DFT results

We ran PBE on B2CrO6Y (space group R-3) and found that its mean atomic volume is 10 Å3/atom.